Computed values

Ti3ErN4 [P63/mmc] by BEEF-vdW (remark: doubtful: it includes the strain energy of another functional's geometry) -> formation energy -1.54 eV/atom
CrCdTlBr6 [P312] by rSCAN -> largest spin moment on one atom 2.816 μB
RhSrBa2Se6 [Fm-3m] by PET-OMat-S (machine-learned potential) -> formation energy -1.02 eV/atom
AuNiCr2 [P4/mmm], ε_[110] = +2.4%, uniaxial by r2SCAN -> volume 14.2 Å³/atom
FeGe2F6 [P-1] by vdW-DF-C09 -> magnetic moment 0.44 μB/atom
Mg2Sn2PAs3 [Cc] by MACE-MPA-0 (machine-learned potential) -> formation energy -0.28 eV/atom
CdH12TeO9 [R3], pressure: 3 GPa by PBEsol+U (remark: doubtful: the result may owe much to the strain of another method's geometry) -> electron effective mass 1.48 m_e
SnPd2SrP [I4mm], (001) in-plane biaxial strain of -1.2% by PBEsol -> calculated band gap 0.00 eV
Mo4S3SeTe4 [P3m1], (0001) in-plane biaxial strain of +1.5% by rev-vdW-DF2 -> lattice constant a 3.409 Å, lattice constant c 26.38 Å, density 6.689 g/cm³, mean distance to the nearest neighbour 2.599 Å, shortest distance from Mo to its first shell of neighbours 2.463 Å, longest distance from Mo to its first shell of neighbours 2.714 Å
Mg2NiLi [Fm-3m] by HSE12s -> calculated band gap 0.00 eV
Sc2S2Te [Immm] by PBEsol -> lowest optical phonon at the zone centre (negative if imaginary) 48.79 cm⁻¹
YGaSnSi [P4/mmm], +3% biaxial strain in the (110) plane, other dimensions held by r2SCAN+D3(BJ)-ATM -> calculated band gap 0.00 eV
Pd9MoTa2 [P4/mmm], (001) in-plane biaxial strain of +1.2% by EAM (force field) -> energy relative to the unstrained cell -0.200 meV/atom, mean in-plane stress, positive in tension -0.637 GPa
Ni5Mn3 [I4/mmm] by PBEsol (remark: without LO-TO splitting) -> highest zone-center phonon 290 cm-1
SbB3N4 [Cm] by HSE06 -> electron effective mass 0.51 m_e
C6FI2N3O6 [C2], pressure: 0.5 GPa by PET-OMat-S+D3(BJ) (machine-learned potential) -> volume 14.8 Å³/atom
PbInScCl6 [P312] by HSE06 -> formation energy -1.63 eV/atom
AgYS2 [C2/m] by r2SCAN -> lattice constant a 14.90 Å, lattice constant b 4.028 Å, lattice constant c 6.969 Å, density 4.634 g/cm³, mean distance to the nearest neighbour 2.569 Å, β of the conventional cell 116.6 °
PdPt2Fe8Mn [Amm2], [001]–[010] shear strain: +4.5% by r2SCAN+rVV10 (remark: not the ground state) -> spin polarisation near the Fermi level -58.53 %, largest spin moment on one atom 3.853 μB
C16H6F4N2O2 [P21/c], pressure: 4 GPa by rVV10 (remark: without LO-TO splitting) -> highest zone-center phonon 3303 cm-1
TiCsSe2 [C2/c], (100) in-plane biaxial strain of -1% by LAK -> largest spin moment on one atom 0.885 μB
C10H18Br2N4S2Sn [P-1], pressure: 1.5 GPa by r2SCAN+D3(BJ) (remark: doubtful: the cells may differ in a second way, such as a distortion that only some of them made, so their differences needn't come from the stated change) -> lowest optical phonon at the zone centre (negative if imaginary) -93.35 cm⁻¹
CoAuMnGe [F-43m], in the MnRhCoGe lattice by PBEsol -> magnetic moment 1.02 μB/atom
ZrSn2S4Te2 [P-3m1] by r2SCAN -> density of states within about 0.2 eV of the Fermi level 0.252 states/eV per atom